At the MACE-MPA-0 (machine-learned potential) level, Cu₂CoAl₂ (space group #139) shows a Voigt–Reuss–Hill shear modulus of 73.87 GPa, an E_Hill of 190.7 GPa, a second-order elastic constant C11 of 204.8 GPa, a second-order elastic constant C12 of 130.0 GPa, a second-order elastic constant C13 of 123.1 GPa and a second-order elastic constant C33 of 205.3 GPa.
According to MACE-MPA-0 (machine-learned potential), V₅Nb (space group #65) has a Voigt–Reuss–Hill shear modulus of 20.32 GPa, an E_Hill of 58.55 GPa, a Voigt-Reuss-Hill Poisson ratio ν_VRH of 0.441, a longitudinal sound velocity v_l (polycrystalline) of 5.309 km s⁻¹, a transverse acoustic velocity v_T in polycrystalline form of 1.731 km s⁻¹ and an elastic Debye temperature θ_D of 242.3 K.